First-principles data

DFT-r2SCAN gives AgAu4In5 [Pm] an average nearest-neighbor distance around Ag (CN = 10) of 3.014 Å and an average nearest-neighbor distance around Au (CN = 10) of 2.993 Å.
DFT-PBEsol predicts that Ag1 Al8 Au1 Cu2 [C222, no. 21] has an average nearest-neighbor distance around Ag (CN = 10) of 2.696 Å.